Computed values

formula, space group, functional, result, observed
cubic Ti, "Fm-3m, cubic", CHGNet 0.3.0 (machine-learned potential), shear modulus (Hill average) 6.06 GPa; Young's modulus (Hill average) 17.75 GPa; elastic constant C11 87.93 GPa; elastic constant C12 81.40 GPa; elastic constant C44 9.16 GPa; Poisson's ratio (Hill average) 0.465, "Ti (P63/mmc): Young's modulus 103 GPa (in compression), Poisson's ratio 0.345 (polycrystal); Ti (phase not stated): shear modulus 44 GPa (listed as C44 of isotropic polycrystal)"
orthorhombic Al2GaBNSb3, "Amm2, orthorhombic", SevenNet-0 (machine-learned potential), shear modulus (Hill average) 16.17 GPa; Young's modulus (Hill average) 44.11 GPa, -
hexagonal Ti4ZnGaC2, "P-6m2, hexagonal", PET-OMat-S (machine-learned potential), shear modulus (Hill average) 81.43 GPa; Young's modulus (Hill average) 199.7 GPa; elastic constant C11 264.2 GPa; elastic constant C12 72.01 GPa; elastic constant C13 54.53 GPa; elastic constant C33 212.3 GPa, -
monoclinic Na6SiWO8, "P2, monoclinic", PET-OMat-S (machine-learned potential), shear modulus (Hill average) 28.11 GPa; Young's modulus (Hill average) 72.39 GPa, -
trigonal CdAl2SnO6, "P-3m1, trigonal", LDA, shear modulus (Hill average) 45.94 GPa; Young's modulus (Hill average) 122.9 GPa; elastic constant C11 272.9 GPa; elastic constant C12 128.2 GPa; elastic constant C13 130.4 GPa; elastic constant C33 106.1 GPa, -
monoclinic Cd3Hg3S4Se2, "Cm, monoclinic", Stillinger-Weber (force field), shear modulus (Hill average) 29.46 GPa; Young's modulus (Hill average) 76.03 GPa, -
tetragonal Ga2AlNSb2, "I-4m2, tetragonal", PET-MAD-S 1.6 (machine-learned potential), shear modulus (Hill average) 24.12 GPa; Young's modulus (Hill average) 64.74 GPa; elastic constant C11 86.96 GPa; elastic constant C12 59.04 GPa; elastic constant C13 55.99 GPa; elastic constant C33 100.3 GPa, -
tetragonal ordered Cd0.5Zn0.5Se, "P-4m2, tetragonal", GGA-PBE, shear modulus (Hill average) 19.88 GPa; Young's modulus (Hill average) 52.65 GPa; elastic constant C11 81.16 GPa; elastic constant C12 25.94 GPa; elastic constant C13 42.07 GPa, -
zinc blende SnC, -, GGA-PBE, shear modulus (Hill average) 85.59 GPa; Young's modulus (Hill average) 208.7 GPa; elastic constant C11 198.2 GPa; elastic constant C12 86.56 GPa; elastic constant C44 114.0 GPa, -
monoclinic YSc4In2N7, "Cm, monoclinic", MACE-MPA-0+D3(BJ) (machine-learned potential), shear modulus (Hill average) 121.7 GPa; Young's modulus (Hill average) 298.6 GPa; Poisson's ratio (Hill average) 0.227; longitudinal speed of sound in a polycrystal 7.667 km/s; transverse speed of sound in a polycrystal 4.555 km/s; elastic Debye temperature 654.8 K, -
Nb2MoWFe8, P3m1, PET-OMat-S (machine-learned potential), shear modulus (Hill average) 87.19 GPa; Young's modulus (Hill average) 220.6 GPa; elastic constant C11 278.7 GPa; elastic constant C12 90.81 GPa; elastic constant C13 96.93 GPa; elastic constant C33 281.6 GPa, -
triclinic ordered Hf0.75Zr0.25O2, "P1, triclinic", SevenNet-l3i5+D3(BJ) (machine-learned potential), shear modulus (Hill average) 91.38 GPa; Young's modulus (Hill average) 233.6 GPa; Poisson's ratio (Hill average) 0.278; longitudinal speed of sound in a polycrystal 5.746 km/s; transverse speed of sound in a polycrystal 3.187 km/s; elastic Debye temperature 466.8 K, -